DFT results

pristine TiN(100), reaction IMe → C5H8N2* (in which its C bonds to the surface's N; IMe = 1,3-dimethylimidazol-2-ylidene), 1.16 nm² periodic slab model by r2SCAN+rVV10 -> d_TS(C–N) of the bond formed in the reaction 2.05 Å, lower bound on the imaginary frequency of the transition state 289 1/cm